1. SnZr3SSe7 in P3m1: PET-OMat-S+D3(BJ) (machine-learned potential) elastic stiffness coefficient c44 13.79 GPa